Computed values

compound  symmetry  case  theory  remark  result
alpha-quartz silica  -  iridium atom occupying a silicon lattice site (Ir(Si)), net spin 2 μB at charge -3 and 1 μB at charge -4  DD-r2SCAN  the spin is unsure; an unsure charge correction  mass-weighted displacement ΔQ between charge states -3 and -4 2.59 amu^½ Å; maximum atomic displacement between charge states -3 and -4 0.20 Å
monoclinic hafnia  P21/c, No. 14  fluorine atom occupying an oxygen lattice site (F(O)), on the O site with 3 Hf neighbours at a mean 2.08 Å, net spin 0 μB at charge +1 and 1 μB at charge 0  DD-r2SCAN  -  mass-weighted displacement ΔQ between charge states +1 and 0 2.46 amu^½ Å; maximum atomic displacement between charge states +1 and 0 0.20 Å
beta-silicon nitride  -  arsenic atom occupying a nitrogen lattice site (As(N)), on the N site with 3 Si neighbours at a mean 1.74 Å, net spin 1 μB at charge -1 and 0 μB at charge -2, in a metastable form at charge -2  DD-r2SCAN  one charge is never the lowest (negative U)  mass-weighted displacement ΔQ between charge states -1 and -2 2.55 amu^½ Å; maximum atomic displacement between charge states -1 and -2 0.25 Å
silicon (Si)  -  substitutional tellurium impurity (Te(Si)), net spin 0 μB at charge +2 and 1 μB at charge +1  HSE06  -  mass-weighted displacement ΔQ between charge states +2 and +1 0.40 amu^½ Å; maximum atomic displacement between charge states +2 and +1 0.03 Å
zinc oxide (ZnO)  -  interstitial nitrogen (N(i)), net spin 2 μB at charge +1 and 1 μB at charge 0  r²SCAN  -  mass-weighted displacement ΔQ between charge states +1 and 0 2.44 amu^½ Å; maximum atomic displacement between charge states +1 and 0 0.14 Å
4H-silicon carbide  -  titanium atom occupying a silicon lattice site (Ti(Si)), on the quasi-cubic site of Si, net spin 0 μB at charge 0 and 1 μB at charge -1  r²SCAN  one charge would lose its carrier to a band  mass-weighted displacement ΔQ between charge states 0 and -1 0.92 amu^½ Å; maximum atomic displacement between charge states 0 and -1 0.10 Å
gallium nitride (GaN)  -  silicon atom occupying a nitrogen lattice site (Si(N)), net spin 1 μB at charge +2 and 2 μB at charge +1, in a metastable form at charge +2  r²SCAN  one charge is never the lowest (negative U); the same atoms are lower as another defect  mass-weighted displacement ΔQ between charge states +2 and +1 1.51 amu^½ Å; maximum atomic displacement between charge states +2 and +1 0.11 Å
β-Ga2O3  C2/m  Tc on Ga's site, on the Ga site with 4 O neighbours at a mean 1.84 Å, net spin 1 μB at charge +3 and 2 μB at charge +2, in a metastable form at charge +2  HSE06  -  mass-weighted displacement ΔQ between charge states +3 and +2 2.15 amu^½ Å; maximum atomic displacement between charge states +3 and +2 0.10 Å
wurtzite AlN  P63mc  Hg on Al's site, net spin 2 μB at charge +1 and 1 μB at charge 0  DD-r2SCAN  -  mass-weighted displacement ΔQ between charge states +1 and 0 2.45 amu^½ Å; maximum atomic displacement between charge states +1 and 0 0.16 Å
zinc-blende Si0.5Ge0.5  -  tantalum atom occupying a silicon lattice site (Ta(Si)), an ordered alloy, net spin 0 μB at charge +1 and 1 μB at charge 0, in a metastable form at charge +1  DD-r2SCAN  -  mass-weighted displacement ΔQ between charge states +1 and 0 0.80 amu^½ Å; maximum atomic displacement between charge states +1 and 0 0.03 Å
Si vacancy near the interface of HfO2/SiO2 on Si0.75Ge0.25(001) strained to Si  -  1.7 Å into the Si0.75Ge0.25 from interface 1, the upper (001) face of Si0.75Ge0.25 against SiO2, at a site bonded to 1 Ge + 3 Si  HSE06  one site in one model; a nearby site is lower; a lower state of another sort isn't counted; includes a wider rearrangement of the stack; not converged with the cell's size; an unsure charge correction; this method missed its lab check; includes rebonding  mass-weighted displacement ΔQ between charge states 0 and -4 13.4 amu^½ Å